Simulation summary

gallium aluminum phosphide GaAl₂P₃ in Cc, p-type conduction by r²SCAN + spin-orbit coupling → maximum power factor divided by relaxation time at room temperature 19 ×10¹⁰ W/(m K² s), maximum power factor divided by relaxation time at 600 K 52 ×10¹⁰ W/(m K² s), maximum power factor divided by relaxation time at 900 K 88 ×10¹⁰ W/(m K² s)